LaAuCuGa2 [P4/nmm], (110) surface, 4.3 Å film
functional: DFT-PBEsol
work function φ: 4.0 eV

tetragonal Rh8Ni(001) [I4/mmm], 3.8 Å thick film
functional: DFT-HSE06
work function φ: 5.1 eV

tetragonal CoPdP(100) [P4/nmm], 3.6 Å thick film
functional: DFT-r2SCAN
remark: doubtful
work function φ: 4.8 eV

monoclinic La2AgF8(010) [C2/m], 5.6 Å thick film
functional: DFT-HSE06
work function φ: 6.1 eV

orthorhombic ordered Hf0.5Ti0.5Te2(110) [Imma], 11.0 Å thick film
functional: DFT-PBEsol
work function φ: 5.0 eV

CaRhSn2, slab model of the (001) surface, thickness ≈ 15 Å
functional: DFT-PBEsol
work function φ: 4.1 eV

TiNb2Mo3 [P4/mmm], (110) surface, 9.0 Å film
functional: DFT-HSE06
work function φ: 4.6 eV

tetragonal Y3Ru2Zn(110) [P4/mmm], 7.2 Å thick film
functional: HSEsol
work function φ: 3.7 eV

tetragonal SrMg2InGe(100) [I4mm], 6.8 Å thick film
functional: r2SCAN+SOC
work function φ: 3.5 eV

orthorhombic Ca6AgGa5(010) [Cmmm], 23.0 Å thick film
functional: DFT-PBEsol
work function φ: 3.3 eV

orthorhombic NiSbAs(010) [Pmn2_1], 9.8 Å thick film
functional: HSE03+SOC
work function φ: 4.6 eV

tetragonal RuGeSi(001) [P4/nmm], 10.7 Å thick film
functional: rev-vdW-DF2
remark: doubtful
work function φ: 4.8 eV

tetragonal Co2Ni3(110) [I4/mmm], 3.4 Å thick film
functional: DFT-PBEsol
work function φ: 5.0 eV

tetragonal IrPtGe4(110) [I4_1/amd], 4.2 Å thick film
functional: r2SCAN+rVV10+SOC
work function φ: 4.7 eV

hexagonal Zr3Ir2RhAl3(10-10) [P-62m], 12.2 Å thick film
functional: DFT-r2SCAN
work function φ: 4.0 eV

K2NiF4-type Sr2VO4(100), 7.6 Å thick film
functional: r2SCAN+rVV10
work function φ: 2.6 eV

AuCu [Pm-3m], (110) surface, 6.5 Å film
functional: r2SCAN+SOC
remark: doubtful
work function φ: 5.0 eV

trigonal PtCoGe(11-20) [P3m1], 4.0 Å thick film
functional: HSE12s
remark: doubtful
work function φ: 4.7 eV

Ti3MoC3N [R3m], (11-20) surface, 4.5 Å film
functional: DFT-HSE06
work function φ: 4.0 eV

monoclinic Ca2Pd6Sb(100) [C2/m], 4.7 Å thick film
functional: DFT-r2SCAN
work function φ: 4.0 eV

monoclinic Hf4NiGe4(110) [C2/m], 6.9 Å thick film
functional: DFT-HSE06
work function φ: 4.5 eV

tetragonal CrPt5(101) [P4/mmm], 10.6 Å thick film
functional: r2SCAN+rVV10
work function φ: 5.1 eV

orthorhombic LuNi(010) [Pnma], 6.0 Å thick film
functional: DFT-HSE06
work function φ: 3.7 eV

orthorhombic VCr2(010) [Cmcm], 12.2 Å thick film
functional: DFT-r2SCAN
work function φ: 4.9 eV